Simulation summary

tetragonal TiAgCu (I4mm, #107), fixed ZrAgCu cell; PBEsol+SOC; D(E) averaged from about 0.2 eV below to about 0.2 eV above EF: 0.648 states/eV per atom; max. atomic spin moment ms: 0.375 μB; maximum absolute local orbital moment: 0.003 μB
tetragonal W3Mo5 (P4mm, #99); DFT-LDA (remark: doubtful); D(E) averaged from about 0.2 eV below to about 0.2 eV above EF: 0.531 states/eV per atom
cubic MgZrAuZn (F-43m, #216); WC; D(E) averaged from about 0.2 eV below to about 0.2 eV above EF: 0.414 states/eV per atom; average Fermi velocity: 5.632 10⁵ m/s
In3Al2P4Sb (R3m); optB88-vdW; D(E) averaged from about 0.2 eV below to about 0.2 eV above EF: 0.066 states/eV per atom
VRuIrGa (F-43m), at 4.5 GPa; r2SCAN+SOC; D(E) averaged from about 0.2 eV below to about 0.2 eV above EF: 0.671 states/eV per atom; max. atomic spin moment ms: 1.059 μB; maximum absolute local orbital moment: 0.025 μB
trigonal Ga2NP (P3m1, #156), -1.2% equibiaxial strain in (10-10); r2SCAN meta-GGA (remark: doubtful: the average over energy may be far from the value at the Fermi level itself, and can even change the other way); D(E) averaged from about 0.2 eV below to about 0.2 eV above EF: 0.059 states/eV per atom
rhombohedral dititanium nitride (R-3m, #166), fixed Mo2N cell; DFT-LDA; D(E) averaged from about 0.2 eV below to about 0.2 eV above EF: 0.895 states/eV per atom; average Fermi velocity: 2.709 10⁵ m/s
hexagonal ScRhGa (P-6m2, #187); DFT (PBEsol); D(E) averaged from about 0.2 eV below to about 0.2 eV above EF: 0.664 states/eV per atom; average Fermi velocity: 4.489 10⁵ m/s; isotropic shear modulus μ (Hill approximation): 34.93 GPa; Young's modulus (Voigt–Reuss–Hill average): 96.36 GPa; elastic stiffness coefficient c11: 232.4 GPa; elastic stiffness coefficient c12: 176.2 GPa
NbCrCo (Imma), at 6 GPa; HSE06 hybrid DFT; D(E) averaged from about 0.2 eV below to about 0.2 eV above EF: 0.619 states/eV per atom
Pb2SiGe3 (Cm), on the lattice of Sn2SiGe3; DFT-LDA; D(E) averaged from about 0.2 eV below to about 0.2 eV above EF: 0.047 states/eV per atom
tetragonal SrCa2LaNi (P4/mmm, #123); r2SCAN+rVV10; D(E) averaged from about 0.2 eV below to about 0.2 eV above EF: 0.725 states/eV per atom
monoclinic Sn3TeS3Se2 (Cm, #8); DFT-LDA; D(E) averaged from about 0.2 eV below to about 0.2 eV above EF: 0.098 states/eV per atom